First-principles data

When the reaction AlCl3(g) → AlCl2* + Cl* (dissociative adsorption) at two neighbouring top atoms (bare C and bare C) on otherwise H-passivated 4H-SiC(000-1) (0.98 nm² cell) is calculated with RPBE//r2SCAN+rVV10 (remark: not checked against measurements), the adsorption energy of the reactant before it reacts (negative values mean binding) is -2.03 eV.

When the ligand transfer Cl* + Zn(C2H5)2 → C2H5* + ZnCl(C2H5), which hands C2H5 to a top Co atom (originally bonded to 5 Cl) on (10-14) CoCl2 (1.49 nm² cell) is calculated with rev-vdW-DF2//r2SCAN+rVV10 (remark: not checked against measurements), the ΔE_ads before reaction (negative if bound) is -0.71 eV and the reaction energy from the separated reactants to the separated products, in the surface's lowest form found is -0.43 eV.

When the reaction PH2C(CH3)3(g) → PHC(CH3)3* + H* (dissociative adsorption; PHC(CH3)3 goes to the In atom and H to the P atom) at two top atoms that surface each other across a trough (bare In and bare P) on clean InP(110) surface (1.47 nm² cell) is calculated with r2SCAN+rVV10 (remark: not checked against measurements), the ΔE_ads of the pre-reaction complex (negative when bound) is -1.17 eV and the final-state energy referenced to the separated reactants is -0.61 eV.

When the reaction S-H* + Hf(NMe2)4 → S-Hf(NMe2)3* + HNMe2 (first ligand exchange) on Ge(100)-(2×1) with SH-Ge-Ge-H dimers, all oriented the same way along the row (1.28 nm² cell) is calculated with ωB97M-V//r2SCAN+rVV10 (remark: not checked against measurements; the reference surface relaxed to a lower form), the adsorption energy of the reactant before it reacts (negative values mean binding) is -0.69 eV, the E(separated products) − E(separated reactants) is -1.15 eV, the pre-desorption reaction energy, from separated reactants to adsorbed products is -1.63 eV and the E_des of the gaseous product is 0.49 eV.

When the etch step COF2(g) → COF (on 1 Hf and 1 O) + F (on 2 Hf) (COF2 breaking its C-F bond) on clean monoclinic HfO2(001) surface (1.06 nm² cell) is calculated with rev-vdW-DF2//r2SCAN+rVV10 (remark: not checked against measurements; the surface is metastable, as it has a lower form), the ΔE_ads before reaction (negative if bound) is -0.68 eV and the energy of reaction, separated reactants to product is -3.16 eV.

When the reaction O-Ru(EtCp)* + N2H4 → O-Ru(NHNH2)* + EtCpH (co-reactant's ligand exchange; following O-H* + Ru(EtCp)(dmpd) → O-Ru(EtCp)* + Hdmpd; the grafted Ru is bonded to one O and one OH of the surface; dmpd = 2,4-dimethylpentadienyl) on α-cristobalite SiO2(101) with 4.9 single silanols per nm² (1.63 nm² cell) is calculated with rev-vdW-DF2//r2SCAN+rVV10 (remark: not checked against measurements; the reference surface relaxed to a lower form), the adsorption energy of the reactant before it reacts (negative values mean binding) is -1.47 eV, the E(separated products) − E(separated reactants) is 2.39 eV, the reaction energy for the lowest-energy site found, between separated reactants and separated products is 2.14 eV, the pre-desorption reaction energy, from separated reactants to adsorbed products is -0.39 eV and the E_des of the gaseous product is 2.78 eV.

We ran RPBE//r2SCAN+rVV10 on the reaction SiH2Cl2(g) → SiHCl2* + H* (dissociative adsorption) at two top atoms that surface each other across a trough (bare Si and bare Si) on H/Si(110) surface, H-covered everywhere but the reaction site (1.25 nm² cell) (remark: not checked against measurements) and found that its adsorption energy of the reactant before it reacts (negative values mean binding) is 0.22 eV and its product energy referenced to the separated reactants is -1.66 eV.

When the reaction O-MoCl4* + H2O → O-MoCl3(OH)* + HCl (co-reactant's ligand exchange; following O-H* + MoCl5 → O-MoCl4* + HCl; the grafted Mo is bonded to one O of the surface) on hydroxylated α-Al2O3(0001), with 15.3 bridging OH per nm² (1.37 nm² cell) is calculated with r2SCAN+rVV10 (remark: not checked against measurements), the adsorption energy of the reactant before it reacts (negative values mean binding) is -0.76 eV, the E(separated products) − E(separated reactants) is 0.23 eV, the pre-desorption reaction energy, from separated reactants to adsorbed products is -0.32 eV and the E_des of the gaseous product is 0.55 eV.